Computed values

According to SevenNet-0 (machine-learned potential), Na2PdC2 [P-3m1] has a V/N of 18 Å³/atom.
According to PET-MAD-S 1.6 (machine-learned potential), Ti$_2$HfCN$_2$ [Imm2] (+0.5% uniaxial strain along [100]) has an E(ε) − E(0) of 0.281 meV per atom and a longitudinal stress in uniaxial tension (+) or compression (−) of 1.784 GPa.
At the DFT (r2SCAN) level, Sn2Pb3Si3 [P3m1] shows a V/N of 29 Å³/atom.
According to DFT (PBEsol), Li2BaSrBr6 [P4/mmm] has a directional harmonic mean hole mass ⟨1/m$_h$*⟩⁻¹ of 0.723 m₀.
According to HSE06@PBE, SiGe$_5$N$_8$ [Pm] has a calculated energy band gap of 4.0 eV.
According to DFT (PBEsol), B2 TiNi [Pm-3m] (remark: without LO-TO splitting) has a highest-frequency Γ mode without LO–TO splitting of 214 cm^-1.
In the lab, NiSb (P63/mmc) shows a formation enthalpy of -66.2 kJ/mol, or -0.343 eV/atom (NiAs type, 298 K). According to DFT (PBE), breithauptite (NiSb) [P63/mmc] (remark: doubtful: it includes the strain energy of another functional's geometry) has a formation energy from the elements of -0.1 eV per atom.
According to DFT (PBEsol), tricobalt carbide [Pnma] (-1.2% uniaxial strain along [100]) has a magnetic moment of 0.7 μ_B/atom.
At the GLLB-SC level, Ga$_3$PAs$_2$ [Cc] (+2.25% biaxial strain in the (010) plane) shows a directional harmonic mean hole mass ⟨1/m$_h$*⟩⁻¹ of 0.140 m₀.
According to DFT (r2SCAN), Ge2SbScTe5 [P3m1] (remark: doubtful: it includes the strain energy of another functional's geometry) has a formation energy from the elements of -0.4 eV per atom.
At the Stillinger-Weber (force field) level, HgZnSSe [R3m] shows a bulk modulus B$_0$ of 71 GPa.
According to DFT (r2SCAN), TiVO$_4$ [I-4m2] has a magnetic moment of 0.2 μ_B/atom.
According to rev-vdW-DF2, Sc2Ge2Te5 [P-3m1] (at 4 GPa) (remark: doubtful) has a directional harmonic mean hole mass ⟨1/m$_h$*⟩⁻¹ of 0.327 m₀.
At the DFT-LDA level, GeTiO$_3$ [Amm2] shows a directional harmonic mean hole mass ⟨1/m$_h$*⟩⁻¹ of 0.752 m₀.
According to PET-OMAD-S (machine-learned potential), W2CGe [R-3m] (remark: doubtful: it relaxed to a cell whose proportions differ from the given one's by over 8%) has an elastic stiffness constant C$_{11}$ of 180.9 GPa, an elastic stiffness constant C$_{12}$ of 216.3 GPa, an elastic stiffness constant C$_{13}$ of 238.4 GPa, an elastic stiffness constant C$_{33}$ of 429.8 GPa and an elastic stiffness constant C$_{44}$ of 1.75 GPa.
According to rigid-ion Morse (force field), SnSiO$_4$ [P2$_1$/c] has a V/N of 10 Å³/atom.